Calculated properties

Ca9TeSe2C9 (P-62m) by PBEsol → ΔE$_f$ -0.55 eV/atom
Ti2AlC MAX phase (P63/mmc) by PBEsol+SOC → DOS near E$_F$ (about ±0.4 eV) 0.408 states/eV per atom